First-principles data

MACE-MPA-0 (machine-learned potential) gives tetragonal Ni4GeSi3 [P4mm] a compression modulus of 174 GPa. r2SCAN meta-GGA predicts that tetragonal CrNi2AuN [P4/mmm] (remark: not the ground state; doubtful) has a compression modulus of 200 GPa. PET-MAD-S 1.6 (machine-learned potential) predicts that rhombohedral Sr2PtHg [R3m] has a compression modulus of 34 GPa. PET-MAD-S 1.6 (machine-learned potential) predicts that orthorhombic PdPb [Cmcm] has a compression modulus of 78 GPa. DFT (PBEsol) gives tetragonal RbV2S2O [P4/mmm] (lattice fixed to that of CsV2S2O) a compression modulus of 54 GPa. CHGNet 0.3.0 (machine-learned potential) predicts that spinel CdGa2O4 [Fd-3m] (at 4 GPa) has a compression modulus of 169 GPa. PET-OMat-S (machine-learned potential) gives trigonal Mg2BeCd3Te6 [P3m1] a compression modulus of 37 GPa. r2SCAN meta-GGA predicts that TaV2Ni6Hg3 [Cmmm] has a compression modulus of 162 GPa. PET-OMat-S (machine-learned potential) gives NaNbS2 [P-6m2] a compression modulus of 78 GPa. PET-OMat-S (machine-learned potential) gives tetragonal TiRhCoTl [I-4m2] a compression modulus of 152 GPa. rVV10 predicts that trigonal Sn5SSe9 [P3m1] has a compression modulus of 35 GPa. PET-OMat-S (machine-learned potential) gives Zr4Ni4LiAg [P4/mbm] a compression modulus of 114 GPa. HSE06 hybrid DFT predicts that cubic TiAg2Al [Fm-3m] has a compression modulus of 123 GPa. MACE-MPA-0 (machine-learned potential) predicts that Na5CoSeO2 [P4/mmm] has a compression modulus of 34 GPa. r2SCAN meta-GGA gives rhombohedral Ba4Pd4Li3AgZn4 [R3m] a compression modulus of 41 GPa. r2SCAN meta-GGA gives trigonal W2N [P-31m] a compression modulus of 352 GPa.